| Compound | Space group | System | Theory | Remark | Result |
|---|---|---|---|---|---|
| Ca5Ge3O11 | P-1, no. 2 | F_{O}, on the 2i (0.29, 0.99, 0.1) site | r2SCAN with HSE06 band edges | - | transition level above valence band (+1/-1) 3.72 eV; transition level below conduction band (+1/-1) 1.47 eV |
| Ta2V3Si | P63/mmc | (11-20) surface, ending in Ta2VSi over 2 V and, on the other side, ending in 2 V over Ta2VSi | DFT (r2SCAN) | - | mean surface energy 2.75 J/m²; mean tensile surface stress averaged over directions 2.9 N/m |
| K(NH3)2NH2 | C2221 | (010) surface, ending in 2 H over 2 N, from the bulk band edges | hybrid DFT (HSE06) | - | electron affinity 0.00 eV |
| (001) Rh3Te4 surface | C2/m, no. 12 | terminated by Rh over Te | DFT (r2SCAN) | - | work function 4.25 eV |
| CsLiSO4 (cesium lithium sulfate) | Pnma, no. 62 | F_{O}, 4c site (0.04, 0.25, 0.58), most favorable growth conditions for this defect | r2SCAN with HSE06 band edges | The perfect crystal gains by a distortion that a defect or a carrier set off in another calculation, so it is probably unstable at 0 K, and these numbers are for the undistorted form | formation energy with Fermi level at valence band top (charge +1) -1.67 eV; formation energy with Fermi level at valence band top (charge 0) 1.49 eV; formation energy with Fermi level at valence band top (charge -1) 5.23 eV |
| Bi3SbS6 | P21/m, no. 11 | - | r2SCAN+rVV10 | - | energy above hull 32 meV/atom; cohesive energy 3.28 eV/atom; density 6.02 g/cm³; formation energy with spin-orbit coupling -0.289 eV/atom |
| Hg2CdZnS4 | I-42m | (001) surface, ending in half a plane of Hg over 2 S, from the bulk band edges | hybrid DFT (HSE06) | - | electron affinity 4.71 eV |
| (100) η-Mo4Co2C surface | - | terminated by a half-occupied layer of Mo over Mo | DFT (r2SCAN) | - | work function 3.83 eV |